Simulation summary

* LaBiO2Te (I4mm), (100) facet, 6.1 Å film: HSE03 electron affinity 4.12 eV